SiMe3Cl adsorbed on Si(100)-(2×1), with one H on each dimer atom, non-dissociative adsorption, θ = 0.85 nm⁻² by r²SCAN+rVV10 → deformation energy of the surface 0.01 eV, deformation energy of the adsorbate 0.00 eV, interaction energy of the deformed adsorbate and surface -0.31 eV, nonlocal dispersion term of the adsorption energy -0.24 eV